DFT results

LaCu0.5Al0.5O3 (space group R-3c), random alloy | r2SCAN meta-GGA | E<sub>f</sub>: -2.92 eV atom⁻¹
CrH<sub>16</sub>C<sub>8</sub>O<sub>2</sub>Br<sub>2</sub> (space group P-1), (011) facet, terminated by H over 2 H, C, HC (out of H<sub>2</sub>C), HC, a half-occupied layer of H, C, H, O, H (out of H<sub>2</sub>C) and Br, from the bulk band edges | HSE06 hybrid DFT | CBM depth below vacuum: 0.02 eV
Sc2S3 (space group C2/m), Hf on Sc's site, site 4g at 0 0.33 0, in the growth that favours it most | r²SCAN with HSE06 band edges | midgap formation energy: -0.91 eV
Cu<sub>2</sub>SiTe<sub>3</sub> (space group Imm2), (010) facet, terminated by CuTe over SiTe | r²SCAN+rVV10 | workfunction: 4.50 eV